First-principles data

FeCoB2 (Pmn21) by DFT (LDA) => net magnetic moment 0.24 μB/atom